Calculated properties

Q: What does r²SCAN+rVV10 give for monoclinic CsEu2I5 (P21/c)?
A: The shear modulus is 10.9 GPa, the Young's modulus is 27.9 GPa, the Poisson ratio is 0.28, the density is 5.50 g/cm³, the hydrostatic bulk modulus is 20.6 GPa and the universal anisotropy index is 0.16.

Task: estimate the DFT (r2SCAN) result for orthorhombic Pd3Pt2Al (Cmmm).
Answer: shear modulus 64.9 GPa, Young's modulus 177 GPa, Poisson ratio 0.36, density 13.9 g/cm³, hydrostatic bulk modulus 212 GPa and universal anisotropy index 0.94

Q: What does DFT (r2SCAN) give for monoclinic Mg3HfZr2N6 (C2/m)?
A: The shear modulus is 137 GPa, the Young's modulus is 332 GPa, the Poisson ratio is 0.21, the density is 6.30 g/cm³, the hydrostatic bulk modulus is 191 GPa and the universal anisotropy index is 0.73.

Q: What does DFT (r2SCAN) give for orthorhombic MoRuP (Pnma)?
A: The shear modulus is 124 GPa, the Young's modulus is 324 GPa, the Poisson ratio is 0.31, the density is 9.36 g/cm³, the hydrostatic bulk modulus is 276 GPa and the universal anisotropy index is 0.29.

Q: What does DFT (r2SCAN) give for tetragonal VSiAs (P4/nmm)?
A: The shear modulus is 123 GPa, the Young's modulus is 293 GPa, the Poisson ratio is 0.19, the density is 5.98 g/cm³, the hydrostatic bulk modulus is 158 GPa and the universal anisotropy index is 0.12.

Q: What does DFT (r2SCAN) give for monoclinic SrAg2CuF6 (P21/c)?
A: The shear modulus is 16.2 GPa, the Young's modulus is 45.0 GPa, the Poisson ratio is 0.39, the density is 5.43 g/cm³, the hydrostatic bulk modulus is 63.8 GPa and the universal anisotropy index is 0.94.

Q: What does DFT (r2SCAN) give for CoPt4 (I4/m)?
A: The shear modulus is 90.6 GPa, the Young's modulus is 242 GPa, the Poisson ratio is 0.33, the density is 19 g/cm³, the hydrostatic bulk modulus is 242 GPa and the universal anisotropy index is 0.38.

Task: estimate the DFT (r2SCAN) result for triclinic NiSnOS (P-1).
Answer: shear modulus 25.2 GPa, Young's modulus 61.7 GPa, Poisson ratio 0.22, density 5.58 g/cm³, hydrostatic bulk modulus 30.0 GPa and universal anisotropy index 2.3

Task: estimate the r²SCAN+U result for Pb2MnV2O8(OH) (P21/m).
Answer: shear modulus 30.9 GPa, Young's modulus 80.9 GPa, Poisson ratio 0.31, density 6.12 g/cm³, hydrostatic bulk modulus 68.6 GPa and universal anisotropy index 0.85

Task: estimate the DFT (r2SCAN) result for hexagonal SrCa2Cu6 (P6/mmm).
Answer: shear modulus 24.7 GPa, Young's modulus 64.6 GPa, Poisson ratio 0.31, density 5.01 g/cm³, hydrostatic bulk modulus 52.8 GPa and universal anisotropy index 0.38

Task: estimate the r²SCAN+U result for orthorhombic NaVO(PO4) (Pnma).
Answer: shear modulus 58.1 GPa, Young's modulus 146 GPa, Poisson ratio 0.26, density 3.38 g/cm³, hydrostatic bulk modulus 92.0 GPa and universal anisotropy index 1.1

Q: What does DFT (r2SCAN) give for Zn2In2O5 (R3m)?
A: The shear modulus is 47.7 GPa, the Young's modulus is 130 GPa, the Poisson ratio is 0.36, the density is 6.30 g/cm³, the hydrostatic bulk modulus is 153 GPa and the universal anisotropy index is 0.38.

Task: estimate the DFT (r2SCAN) result for rhombohedral Ca3NbO6 (R-3).
Answer: shear modulus 38.1 GPa, Young's modulus 102 GPa, Poisson ratio 0.34, density 3.58 g/cm³, hydrostatic bulk modulus 109 GPa and universal anisotropy index 0.27

As measured, Cu2FeGeS4 (I-42m) has a density of 4.25 g/cm³ (tetragonal, experimental density).
Q: What does DFT (r2SCAN) give for Cu2FeGeS4 (I-42m)?
A: The shear modulus is 34.3 GPa, the Young's modulus is 90.4 GPa, the Poisson ratio is 0.32, the density is 4.33 g/cm³, the hydrostatic bulk modulus is 82.5 GPa and the universal anisotropy index is 1.0.

Q: What does r²SCAN+U give for orthorhombic BiMoO4 (Pnc2)?
A: The shear modulus is 42.7 GPa, the Young's modulus is 114 GPa, the Poisson ratio is 0.33, the density is 7.78 g/cm³, the hydrostatic bulk modulus is 105 GPa and the universal anisotropy index is 1.3.

Task: estimate the DFT (r2SCAN) result for tetragonal CrFeNi2 (P4/mmm).
Answer: shear modulus 94.3 GPa, Young's modulus 240 GPa, Poisson ratio 0.27, density 8.19 g/cm³, hydrostatic bulk modulus 175 GPa and universal anisotropy index 1.2